Computed values

1. two hydrogen atoms substituting for one oxygen atom in a low-density amorphous InGaZnO4 model (4.75 g/cm³): HSE06 hybrid DFT (remark: a learned potential made the glass; not checked against measurements; the RPA puts such levels lower in energy) standard deviation of the ε(+2/0) transition level across defect sites 0.17 eV, site-to-site variation (standard deviation) of the +2/0 level, after any energetically favourable hop at each charge 0.18 eV